formula, symmetry, method, width of hyperbolic range [eV], mean interband ε2 from 800 to 2500 nm
La4Sb2TeS, Imma, r²SCAN+rVV10, 0.00, 3.3
TaW2Mo, Pmmm, r2SCAN, 0.00, 32
LaCu6P2, P4/mmm, r2SCAN, 0.00, 23
BaRhIn3Sn, Pmma, r2SCAN, 0.00, 31